[DFT (LDA)] polar Pca2₁ phase of HfO₂ with 3.12 cat.% Sr and compensating vacancies on 1.56% of O sites, (001) film at -1% biaxial strain, one quasi-random Hf31SrO63 cell (remark: not checked against measurements): average low-frequency dielectric constant at constant strain = 20.5, out-of-plane static dielectric constant at fixed strain = 21.2, average high-frequency dielectric constant ε∞ = 5.11, static dielectric constant for E ∥ a (long axis), clamped cell = 18.4, constant-strain static dielectric constant, b-axis component = 21.7, κ along the polar axis c (static, fixed strain) = 21.2
[DFT (LDA)] Sn-doped polar orthorhombic (Pca2_1) HfO₂ with Sn on 6.25% of the cation sites and uncompensated vacancies on 1.56% of the O sites, stress-free, one quasi-random Hf30Sn2O63 cell (remark: not checked against measurements): average low-frequency dielectric constant at constant strain = 21.6, average high-frequency dielectric constant ε∞ = 5.27, static dielectric constant for E ∥ a (long axis), clamped cell = 19.4, constant-strain static dielectric constant, b-axis component = 23.3, κ along the polar axis c (static, fixed strain) = 22.1
[DFT (LDA)] aluminum-doped TiO₂ anatase (2 Al in place of titanium and 1 vacant oxygen site in 8 formula units), one quasi-random cell, stress-free, space group P-1, the ideal anatase cell's axes a ≤ b, single domain at 0 K and fixed strain (remark: the same calculation in r2SCAN+rVV10 missed its lab check; the anatase cell is partly reconstructed; its symmetry isn't settled): mean static relative permittivity = 18.4, static εr (E ∥ a) = 16.3, static κ along the b axis = 20.6, εc(0) = 18.4
[DFT-HSE06] Y-doped polar orthorhombic ZrO₂ (Pca2₁) with Y on 12.5% of cation sites, compensating vacancies on 3.12% of O sites, and the dopants filling adjacent cation planes normal to b in turn, stress-free, Zr28Y4O62 cell (remark: the polar phase is strongly distorted): average low-frequency dielectric constant at constant strain = 26.8, average high-frequency dielectric constant ε∞ = 4.52, static dielectric constant for E ∥ a (long axis), clamped cell = 21.9, constant-strain static dielectric constant, b-axis component = 27.0, κ along the polar axis c (static, fixed strain) = 31.6
[DFT (LDA)] Al-doped rutile TiO₂ with 2 Al replacing Ti and 1 O vacancy per 16 formula units, lowest arrangement found, (101) film strained 50% of the way to the lattice of MoO2, space group P1, the ideal rutile cell's axes, single domain at 0 K and fixed strain (remark: the same calculation in r2SCAN+rVV10 missed its lab check; the rutile cell can't hold a distortion that may lower it; for one orientation of the dopants; the cell is polar, so this may be a frozen ferroelectric's response; undoped rutile TiO2 comes out much too soft): mean static relative permittivity = 137, static εr perpendicular to the film surface = 182, static εr (E ∥ a) = 89.5, static κ along the b axis = 108, εc(0) = 212
[DFT-HSE06] polar Pca2₁ phase of HfO₂ with 6.25 cat.% Sc and compensating vacancies on 1.56% of O sites, stress-free, one quasi-random Hf30Sc2O63 cell: average low-frequency dielectric constant at constant strain = 20.6, static dielectric constant for E ∥ a (long axis), clamped cell = 18.2, constant-strain static dielectric constant, b-axis component = 21.9, κ along the polar axis c (static, fixed strain) = 21.8
[DFT-HSE06] polar orthorhombic (Pca21) Hf0.5Zr0.5O2 with Ti on 6.25% of the cation sites, stress-free, one quasi-random Hf15Zr15Ti2O64 cell: average low-frequency dielectric constant at constant strain = 25.0, static dielectric constant for E ∥ a (long axis), clamped cell = 21.3, constant-strain static dielectric constant, b-axis component = 26.8, κ along the polar axis c (static, fixed strain) = 26.9
[DFT-PBEsol] scandium-doped ZrO₂, monoclinic P21/c polymorph, 6.25% cation-site substitution, 1.56% of O sites vacant as compensation, clamped to the polar phase's (001) plane at +3% biaxial strain, in its own lowest orientation, one quasi-random Zr30Sc2O63 cell (remark: not checked against measurements): average low-frequency dielectric constant at constant strain = 20.7, clamped out-of-plane static permittivity, with the long and twofold axes both in the film plane = 22.5, average high-frequency dielectric constant ε∞ = 5.23, smallest principal component of the clamped static dielectric tensor = 17.9, middle eigenvalue of the static dielectric tensor at fixed strain = 21.6, largest eigenvalue of the static dielectric tensor at fixed strain = 22.5
[r2SCAN+rVV10 with PBEsol's Born charges and ε∞] perovskite SrTiO3 with 1 N for O and 1 F for O in 4 formula units, lowest arrangement found, stress-free, space group Pm, pseudocubic axes a ≤ b ≤ c, single domain at 0 K and fixed strain (remark: this method missed its lab check; functionals give different space groups; the cell is polar, so this may be a frozen ferroelectric's response; omits the quantum motion that keeps real SrTiO3 non-polar): mean static relative permittivity = 95.4, static εr (E ∥ a) = 115, static κ along the b axis = 113, εc(0) = 58.3
[DFT-HSE06] Ca-doped tetragonal (P42/nmc) Hf₀.₂₅Zr₀.₇₅O₂ with Ca on 3.12% of cation sites and compensating vacancies on 1.56% of O sites, stress-free, one quasi-random Zr24Hf7CaO63 cell (remark: the same calculation in r2SCAN+rVV10 missed its lab check): average low-frequency dielectric constant at constant strain = 55.4, smallest principal component of the clamped static dielectric tensor = 20.1, middle eigenvalue of the static dielectric tensor at fixed strain = 68.7, largest eigenvalue of the static dielectric tensor at fixed strain = 77.4
[r2SCAN+rVV10 with PBEsol's Born charges and ε∞] Ge-substituted anatase TiO₂ (5 Ge on Ti sites per 8 formula units), one quasi-random cell, stress-free, space group P2, the ideal anatase cell's axes a ≤ b, single domain at 0 K and fixed strain (remark: this method missed its lab check): mean static relative permittivity = 16.7, static εr (E ∥ a) = 18.2, static κ along the b axis = 18.2, εc(0) = 13.6
[DFT (LDA)] polar Pca2₁ phase of HfO₂ with 12.5 cat.% B and compensating vacancies on 3.12% of O sites, stress-free, one quasi-random Hf28B4O62 cell: average low-frequency dielectric constant at constant strain = 19.8, static dielectric constant for E ∥ a (long axis), clamped cell = 17.5, constant-strain static dielectric constant, b-axis component = 20.1, κ along the polar axis c (static, fixed strain) = 21.9
[DFT-PBEsol] charge-compensated Y/Ti co-doped polar orthorhombic HfO₂ (Pca2_1) with Y on 6.25% and Ti on 3.12% of cation sites and vacancies on 1.56% of O sites, stress-free, one quasi-random Hf29Y2TiO63 cell: average low-frequency dielectric constant at constant strain = 23.4, static dielectric constant for E ∥ a (long axis), clamped cell = 20.3, constant-strain static dielectric constant, b-axis component = 24.8, κ along the polar axis c (static, fixed strain) = 25.2
[DFT-PBEsol] O-deficient t-Hf₀.₂₅Zr₀.₇₅O₂ (P42/nmc) with 3.12% of O sites vacant and uncompensated, stress-free, one quasi-random Zr24Hf8O62 cell (remark: the same calculation in r2SCAN+rVV10 missed its lab check): average low-frequency dielectric constant at constant strain = 56.9, smallest principal component of the clamped static dielectric tensor = 19.7, middle eigenvalue of the static dielectric tensor at fixed strain = 74.9, largest eigenvalue of the static dielectric tensor at fixed strain = 76.2
[DFT-HSE06] monoclinic (P21/c) ZrO2 with Ce on 12.5% of the cation sites, with the dopants filling adjacent cation planes in turn, normal to the polar phase's c axis, stress-free, Zr28Ce4O64 cell: average low-frequency dielectric constant at constant strain = 20.9, smallest principal component of the clamped static dielectric tensor = 18.0, middle eigenvalue of the static dielectric tensor at fixed strain = 21.5, largest eigenvalue of the static dielectric tensor at fixed strain = 23.2
[DFT (LDA)] monoclinic (P21/c) HfO2 with Ga on 12.5% of the cation sites and Ta on 12.5% of the cation sites, stress-free, one quasi-random Hf24Ga4Ta4O64 cell: average low-frequency dielectric constant at constant strain = 19.0, smallest principal component of the clamped static dielectric tensor = 15.9, middle eigenvalue of the static dielectric tensor at fixed strain = 19.7, largest eigenvalue of the static dielectric tensor at fixed strain = 21.4